DFT results

Within r2SCAN+rVV10, Ni14MoV (Imm2, No. 44) is found to have an average DOS within approximately ±0.4 eV of the Fermi level of 1.432 states/eV per atom and a mixing enthalpy with respect to P-6m2 VNi7 and P-6m2 MoNi7 of -1.689 meV atom⁻¹.
The (110) surface of Mn3Co2 (C2/m) (8.8 Å film) was studied in MEAM (force field), where its surface energy per unit area equals 1.8 J m-2.
Ge substituting for Al in B2 PdAl (Pm-3m) (1 in 16) was studied in r2SCAN, where its average DOS within approximately ±0.4 eV of the Fermi level equals 0.322 states/eV per atom.
Within N12, ZnCdHg4S2Se4 (Cm) is found to have a mean atomic volume of 27 Å³/atom.
A neutral Ba self-interstitial in AuCaBa2 (R3m, No. 160) (28-atom cell, from the pure elements) was studied in r2SCAN (remark: doubtful: the cell, or its vacuum, may be too small for this result), where its defect formation energy equals 0.1 eV.
Sn substituting for As in Sc2PAs (P4/mmm) (1 in 8) was studied in r2SCAN, where its average DOS within approximately ±0.4 eV of the Fermi level equals 0.198 states/eV per atom.
Within r2SCAN, the (100) surface of Rb2CuAuCl6 (I4/mmm) (14.0 Å film) is found to have an electron affinity of 5.4 eV.
Within HSE06, the (11-20) face of InTi4MgN2 (P-6m2, No. 187) (4.6 Å film) is found to have an average DOS within approximately ±0.2 eV of the Fermi level of 0.479 states/eV per atom.
The (110) face of Ba2PoMnO6 (Fm-3m, No. 225) (11.6 Å film) was studied in vdW-DF-C09 (remark: not the ground state), where its largest on-site spin moment equals 2.695 μB.
The (101) face of CrTi2 (I4/mmm, No. 139) (5.8 Å film) was studied in PBEsol, where its average DOS within approximately ±0.2 eV of the Fermi level equals 1.412 states/eV per atom.
Within BLYP, Lu replacing Ag in L12 InAg3 (1 in 24) (remark: doubtful: it includes the strain energy of another functional's geometry) is found to have a substitution energy E_sub of -1.1 eV.
SnGe5 (Pmm2, No. 25) was studied in PBEsol, where its average DOS within approximately ±0.4 eV of the Fermi level equals 0.068 states/eV per atom.